First-principles data

Within r2SCAN+rVV10, a Cl atom (in Cl3Hf; bonded to Hf) of the adsorbed product of the step HfCl4 → HfCl3* + Cl* on clean (0001) surface of ruthenium (adsorbed at an areal density of 0.99/nm²) (remark: the product may have lower forms) is found to have a bond distance R(Cl–Hf) of 2.33 Å and a perpendicular height above the outermost heavy atom of the adsorbate-free substrate of 3.9 Å.

A Cl atom (bonded to Hf, and to W of the surface; one of 3 alike) of intact adsorbed HfCl4 on clean (110) surface of tungsten (adsorbed at an areal density of 0.88/nm²) was studied in r2SCAN+rVV10, where its bond distance R(Cl–Hf) equals 2.53 Å, its Cl–W(surf) bond length equals 2.51 Å and its perpendicular height above the outermost heavy atom of the adsorbate-free substrate equals 2.6 Å.

A Cl atom (in Cl3Hf; bonded to Hf, and to Hf of the surface; one of 2 alike) of the adsorbed product of the step HfCl4 → HfCl3* + Cl* on clean (-111)-oriented monoclinic HfO<sub>2</sub> surface (adsorbed at an areal density of 0.76/nm²) was studied in r2SCAN+rVV10 (remark: the product may have lower forms), where its bond distance R(Cl–Hf) equals 2.53 Å, its Cl–Hf(surf) bond length equals 2.69 Å and its perpendicular height above the outermost heavy atom of the adsorbate-free substrate equals 1.6 Å.

Within r2SCAN+rVV10, a Cl atom (in Cl3Hf; bonded to Hf, and to Mo of the surface) of reacted HfCl4 (split into Cl3Hf (on Mo and O) and Cl (on Mo)) on Mo(110)-(2×1) with 0.5 ML of O in threefold hollow sites (adsorbed at an areal density of 0.89/nm²) (remark: other products may be lower) is found to have a bond distance R(Cl–Hf) of 2.46 Å, a Cl–Mo(surf) bond length of 2.64 Å and a perpendicular height above the outermost heavy atom of the adsorbate-free substrate of 1.4 Å.

Within r2SCAN+rVV10, a Cl atom (bonded to Hf, and to Zr of the surface; one of 2 alike) of intact adsorbed HfCl4 on clean (-111)-oriented monoclinic ZrO<sub>2</sub> surface (adsorbed at an areal density of 0.75/nm²) (remark: partly dissociated, with a bond stretched by over 18%) is found to have a bond distance R(Cl–Hf) of 2.53 Å, a Cl–Zr(surf) bond length of 2.80 Å and a perpendicular height above the outermost heavy atom of the adsorbate-free substrate of 1.7 Å.

A Cl atom (bonded to Hf; one of 2 alike) of intact adsorbed HfCl4 on uncovered (111) face of CoSi<sub>2</sub> with a terminal silicon–cobalt–silicon trilayer (adsorbed at an areal density of 0.91/nm²) was studied in r2SCAN+rVV10 (remark: at best metastable, as a reacted form is lower), where its bond distance R(Cl–Hf) equals 2.34 Å and its perpendicular height above the outermost heavy atom of the adsorbate-free substrate equals 3.2 Å.

Within r2SCAN+rVV10, a Cl atom (in Cl3HfOZn; bonded to Hf; one of 3 alike) of the adsorbed product of the step Zn-O-H* + HfCl4 → Zn-O-HfCl3* + HCl (earlier: ZnMe2 binds at O-H and loses Me as CH4, then H2O replaces the grafted group's Me with OH, releasing CH4) on (101) surface of α-cristobalite SiO<sub>2</sub> with a single-silanol density of 4.9 nm⁻² (adsorbed at an areal density of 0.61/nm²) (remark: the product may have lower forms) is found to have a bond distance R(Cl–Hf) of 2.34 Å and a perpendicular height above the outermost heavy atom of the adsorbate-free substrate of 1.8 Å.

A Cl atom (in Cl3Hf; bonded to Hf; accepting an H bond from O; one of 3 alike) of the adsorbed product of the step O-H* + HfCl4 → O-HfCl3* + HCl on Si0.5Ge0.5(100), with OH on each dimer's Si and H on its Ge, on alternate sides of the row (coverage 0.82 per nm²) was studied in r2SCAN+rVV10 (remark: one random arrangement of the alloy; the product may have lower forms), where its bond distance R(Cl–Hf) equals 2.33 Å, its H···A distance as acceptor A in O–H···A equals 2.55 Å and its perpendicular height above the outermost heavy atom of the adsorbate-free substrate equals 1.9 Å.

A Cl atom (in Cl3Hf; bonded to Hf; one of 2 alike) of the adsorbed product of the step O-H* + HfCl4 → O-HfCl3* + HCl on hydroxylated β-Ga<sub>2</sub>O<sub>3</sub>(010) surface with 5.8 terminal and 5.8 bridging OH groups per nm² (adsorbed at an areal density of 0.73/nm²) was studied in r2SCAN+rVV10 (remark: the product may have lower forms), where its bond distance R(Cl–Hf) equals 2.38 Å and its perpendicular height above the outermost heavy atom of the adsorbate-free substrate equals 2.4 Å.

A Cl atom (in Cl3Hf; bonded to Hf; one of 3 alike) of the adsorbed product of the step S-H* + HfCl4 → S-HfCl3* + HCl on zinc-blende ZnS(110), with one H2S for each top Zn, a third of them split into SH and H (coverage 0.82 per nm²) was studied in r2SCAN+rVV10 (remark: the surface is metastable, as it has a lower form; the product may have lower forms), where its bond distance R(Cl–Hf) equals 2.35 Å and its perpendicular height above the outermost heavy atom of the adsorbate-free substrate equals 1.7 Å.

Within r2SCAN+rVV10, a Cl atom (in Cl3Hf; bonded to Hf) of the adsorbed product of the step HfCl4 → HfCl3* + Cl* on clean GaN(10-10) surface (adsorbed at an areal density of 1.01/nm²) (remark: the product may have lower forms) is found to have a bond distance R(Cl–Hf) of 2.31 Å and a perpendicular height above the outermost heavy atom of the adsorbate-free substrate of 3.2 Å.

A Cl atom (in Cl3Hf; bonded to Hf; one of 2 alike) of the adsorbed product of the step HfCl4 → HfCl3* + Cl* on clean (111) surface of iridium (adsorbed at an areal density of 0.98/nm²) was studied in r2SCAN+rVV10 (remark: the product may have lower forms), where its bond distance R(Cl–Hf) equals 2.33 Å and its perpendicular height above the outermost heavy atom of the adsorbate-free substrate equals 3.7 Å.

Within r2SCAN+rVV10, a Cl atom (bonded to Hf, and to Al of the surface; one of 2 alike) of intact adsorbed HfCl4 on bare non-crystalline Al<sub>2</sub>O<sub>3</sub> (adsorbed at an areal density of 0.90/nm²) (remark: one small patch, and a learned potential made the glass; at best metastable, as a reacted form is lower) is found to have a bond distance R(Cl–Hf) of 2.56 Å, a Cl–Al(surf) bond length of 2.35 Å and a perpendicular height above the outermost heavy atom of the adsorbate-free substrate of 1.4 Å.

Within r2SCAN+rVV10, a surface Cl atom (bonded to Hf of the adsorbate; 0.9 Å below the adsorbate-free surface's top heavy atom) beside reacted Hf(OMe)4 (turned into C4H12Cl2HfO4 (with Cl2 from the slab, on Si)) on Si(100)-(2×1):Cl with Cl–Si–Si–Cl dimers (adsorbed at an areal density of 0.85/nm²) (remark: other products may be lower) is found to have a surface–adsorbate Cl–Hf bond length of 2.50 Å.

A Cl atom (in Cl3Hf; bonded to Hf; one of 3 alike) of the adsorbed product of the step HfCl4 → HfCl3* + Cl* on clean (111) surface of copper (adsorbed at an areal density of 1.14/nm²) was studied in r2SCAN+rVV10 (remark: the product may have lower forms), where its bond distance R(Cl–Hf) equals 2.33 Å and its perpendicular height above the outermost heavy atom of the adsorbate-free substrate equals 3.1 Å.

A Cl atom (bonded to Hf; accepting an H bond from O; one of 4 alike) of intact adsorbed HfCl4 on OH-terminated MgO(111) with a bridging OH density of 13.1 nm⁻² (adsorbed at an areal density of 1.09/nm²) was studied in r2SCAN+rVV10, where its bond distance R(Cl–Hf) equals 2.44 Å, its H···A distance as acceptor A in O–H···A equals 2.19 Å and its perpendicular height above the outermost heavy atom of the adsorbate-free substrate equals 2.8 Å.

Within r2SCAN+rVV10, a Cl atom (in Cl3Hf; bonded to Hf, and to Ga of the surface) of the adsorbed product of the step O-H* + HfCl4 → O-HfCl3* + HCl on OH-terminated amorphous InGaZnO<sub>4</sub> (6.9 OH nm⁻²) (adsorbed at an areal density of 0.86/nm²) (remark: one small patch, and a learned potential made the glass; the surface is metastable, as it has a lower form; the product may have lower forms) is found to have a bond distance R(Cl–Hf) of 2.54 Å, a Cl–Ga(surf) bond length of 2.61 Å and a perpendicular height above the outermost heavy atom of the adsorbate-free substrate of -1.1 Å.